BiSiTe3 (space group P-31m) was studied in r2SCAN+rVV10 shifted to the HSE06 gap, where its calculated absorption onset energy minus bandgap equals 0.37 eV, its absorption threshold for vertical transitions at α = 10 μm⁻¹ equals 1.89 eV, its coefficient of direct absorption for 589 nm light equals 21 per μm and its ideal solar cell efficiency η (thickness L = 0.5 μm, direct absorption) equals 23.9 %. Within r2SCAN+rVV10 shifted to the HSE06 gap, K2NaEuCl6 (space group R-3m) is found to have a calculated absorption onset energy minus bandgap of 0.13 eV, an absorption threshold for vertical transitions at α = 10 μm⁻¹ of 7.76 eV, a coefficient of direct absorption for 589 nm light of 0.00 per μm and an ideal solar cell efficiency η (thickness L = 0.5 μm, direct absorption) of 8.4 %. Within r2SCAN+rVV10 shifted to the HSE06 gap, C26H18I2N2Pd (space group P-1) is found to have a calculated absorption onset energy minus bandgap of 0.13 eV, an absorption threshold for vertical transitions at α = 10 μm⁻¹ of 2.82 eV, a coefficient of direct absorption for 589 nm light of 0.00 per μm and an ideal solar cell efficiency η (thickness L = 0.5 μm, direct absorption) of 8.6 %. KAlPo2 (space group I4/mcm) was studied in r2SCAN shifted to the HSE06 gap+SOC, where its calculated absorption onset energy minus bandgap equals 0.50 eV, its absorption threshold for vertical transitions at α = 10 μm⁻¹ equals 2.28 eV, its coefficient of direct absorption for 589 nm light equals 3.7 per μm and its ideal solar cell efficiency η (thickness L = 0.5 μm, direct absorption) equals 17.5 %.